Formula & Symmetry & Case & Method & Remark & Result \\
\hline
In2O3 & Ia-3 & interstitial sodium diffusion, bixbyite, singly positive & hybrid DFT (HSE06) & - & migration barrier (in all three dimensions) 1.14 eV \\
GeO2 & - & interstitial copper diffusion, rutile, singly positive & hybrid DFT (HSE06) & this method missed its lab check & migration barrier (along [0 0 1]) 0.07 eV \\
Y2O3 & Ia-3 & vacancy-assisted diffusion of substitutional beryllium on yttrium sites, bixbyite, net charge -4 & DFT (r2SCAN) & The guest and the vacancy have formal charges of one sign, so they may repel, and be kept together only by the definition & migration barrier (in all three dimensions) 2.44 eV \\
SiC & - & N migration by the interstitial mechanism, 4H, charge 0, unpaired electrons: 1 & CCSD(T) embedded in RPA+ & The program warned of lost_moment; this method missed its lab check & migration barrier (within the (0 0 1) plane) 2.44 eV \\